Task: estimate the DFT (r2SCAN) result for IrBa₂Rb₂O₆ (C2/m, No. 12).
Answer: T_CW -57 K

Task: estimate the r2SCAN+rVV10 result for C9H14ClNO4 (P-1).
Answer: per-atom electron population of the occupied C(2p) states 3.0, occupied C 2p band center relative to the valence band maximum -4.14 eV, per-atom electron population of the occupied H(1s) states 0.7, occupied H 1s band center relative to the valence band maximum -5.28 eV, per-atom electron population of the occupied O(2p) states 4.7 and occupied O 2p band center relative to the valence band maximum -3.71 eV

Q: What does DFT (r2SCAN) give for Zn₆AuFe (P4/mmm, No. 123)?
A: The shear modulus is 34.5 GPa, the elastic modulus is 94.3 GPa, the Poisson ratio (ν) is 0.36, the theoretical density is 9.56 g/cm^3, the K is 116 GPa and the universal anisotropy index A^U is 2.3.

Q: What does DFT (r2SCAN) give for La2Cu2Zn15 (R-3m)?
A: The optical dielectric constant (real part, 633 nm) is -5.6 and the imaginary part of the dielectric function at 633 nm is 26.

Task: estimate the DFT (r2SCAN) result for Sc4PdC2 (Cmcm).
Answer: electric field gradient (EFG) V_zz at carbon nuclei 0.50 ×10²¹ V/m² and EFG asymmetry parameter η at the C site 0.66

Task: estimate the DFT (r2SCAN) result for ZrHfSc₁₄ (Amm2, No. 38).
Answer: average QTAIM atomic volume of Sc 20.8 Å³, average QTAIM atomic volume of Hf 48.0 Å³ and average QTAIM atomic volume of Zr 42.5 Å³

Q: What does DFT (r2SCAN) give for Ca2PdGa3 (Fmmm)?
A: The colour parameter L* is 79, the CIE a* is -2, the b* coordinate in CIELAB colour space is 2 and the CIELAB chroma is 3.

Task: estimate the r2SCAN+U result for VSnMnF₆ (P-31c, No. 163).
Answer: effective mass of electrons 0.71 mₑ